crystal, space group, theory, result
CaIn2Ga, I4/mmm, r²SCAN, V/N 24.1 A^3/atom
AuTeSe, P3m1, r2SCAN+rVV10, unscreened Drude plasma frequency ħω_p 7.41 eV; minimum unscreened plasma energy over polarizations 7.16 eV; lowest plasmon energy ħω_pl 16.95 eV; localized surface plasmon resonance quality factor −ε_1/ε_2 at 633 nm 2.4; solar absorptance at zero transmittance 16 %; T_vis of a 10 nm film 28 %
CaSn2S3, No. 139, r²SCAN, valence-band separation E_v1 − E_v2 0.25 eV
α-Hg2Te2O7, -, r2SCAN shifted to the HSE06 gap, "n (λ = 589 nm, E at 27° to c) 2.23; refractive index at 589 nm for light polarized along b 2.30; refractive index at 589 nm in a direction 50° from the a axis 2.37"
C9H16BNS, No. 9, r2SCAN+rVV10 shifted to the HSE06 gap, "n (λ = 589 nm, E at 7° to c) 1.66; n(589 nm) nearly ⊥ bc 1.80; refractive index at 589 nm for light polarized along b 1.82"
MgHf4Co5, No. 123, r²SCAN, logarithmic volume derivative of the magnetic moment 1.47; bulk modulus −V(∂P/∂V) 130 GPa
C22H26O6S, No. 38, r2SCAN+rVV10 shifted to the HSE06 gap, a-axis refractive index at 589 nm 1.92; refractive index at 589 nm for light polarized along b 1.73; c-axis refractive index at 589 nm 1.73
Sr2PdPt, No. 11, r²SCAN, "L* 70; CIELAB a* (+ red, − green) 4; CIELAB b* (+ yellow, − blue) -2; C*_ab 5"
NaY(SO4)2 (sodium yttrium sulfate), No. 11, r²SCAN, hole effective mass along the a axis 1.9 m_e; effective hole mass along the ab-plane normal 27 m_e
Ca2LaSbO6, R-3, r²SCAN, occupation n_5d per La atom 1.2; occupied La 5d band centre relative to the VBM -2.13 eV; occupation n_4f per La atom 0.3; occupied La 4f band centre relative to the VBM -1.07 eV; occupation n_5s per Sb atom 0.7; occupied Sb 5s band centre relative to the VBM -6.86 eV
Cs2PaUO6, No. 225, r²SCAN, local magnetic moment on U 0.93 Bohr magnetons
IrSb2, No. 58, r²SCAN, average atomic basin volume of iridium from Bader analysis 22.0 Å3; average atomic basin volume of antimony from Bader analysis 23.0 Å3